{"formula": "non-crystalline Al₂₀Sr₁₂Si₁₀.₂Ba₂.₂O₃₇.₈N₁₇.₈", "xc": "r²SCAN+rVV10", "remark": "a learned potential made the glass", "density [g/cm³]": 3.61}
{"formula": "non-crystalline Te-Sb-Se (36 at.% Sb and 26 at.% Se, balance Te)", "xc": "r²SCAN+rVV10", "remark": "a learned potential made the glass", "density [g/cm³]": 5.641, "Young's modulus [GPa]": 21.295, "mean coordination": 2.617, "mean bond length [Å]": 2.797, "formation energy [eV/atom]": -0.071}
{"formula": "non-crystalline hafnium aluminum zirconium oxide (Hf₀.₆₃Al₀.₁₉Zr₀.₁₈O₁.₉₀₅)", "xc": "r²SCAN+rVV10", "remark": "a learned potential made the glass", "density [g/cm³]": 7.958, "Young's modulus [GPa]": 148.002, "mean coordination of the cations": 6.196, "mean bond length [Å]": 2.073, "formation energy [eV/atom]": -3.630}
{"formula": "non-crystalline Sb-Te-Si (40 at.% Te and 11 at.% Si, balance Sb)", "xc": "r²SCAN+rVV10", "remark": "a learned potential made the glass", "density [g/cm³]": 5.620, "Young's modulus [GPa]": 24.604, "mean coordination": 2.850, "mean bond length [Å]": 2.802, "formation energy [eV/atom]": 0.062}
{"formula": "non-crystalline aluminum hafnium lanthanum oxide (Al₀.₅₄Hf₀.₂₅La₀.₂₁O₁.₆₂₅)", "xc": "r²SCAN+rVV10", "remark": "a learned potential made the glass", "density [g/cm³]": 5.772, "Young's modulus [GPa]": 127.133, "mean coordination of the cations": 5.616, "mean bond length [Å]": 2.096, "formation energy [eV/atom]": -3.485}
{"formula": "amorphous Al76B15Si9 oxide", "xc": "r²SCAN+rVV10", "remark": "a learned potential made the glass", "density [g/cm³]": 2.894, "Young's modulus [GPa]": 123.399, "mean coordination of the cations": 4.278, "mean bond length [Å]": 1.747, "formation energy [eV/atom]": -3.074}
{"formula": "amorphous Co56B31W13", "xc": "r2SCAN", "remark": "a learned potential made the glass", "density [g/cm³]": 10.3}
{"formula": "non-crystalline Nb-Hf-O (cation ratio Nb:Hf = 76:24)", "xc": "r²SCAN+rVV10", "remark": "a learned potential made the glass", "density [g/cm³]": 5.227, "Young's modulus [GPa]": 82.556, "mean coordination of the cations": 5.839, "mean bond length [Å]": 2.004, "formation energy [eV/atom]": -3.028}